PBE0@PBE run on In4Se3S [P3m1, no. 156] finished: theoretical widest gap near the Fermi level = 1.659 eV, theoretical gap between filled and empty levels = 1.659 eV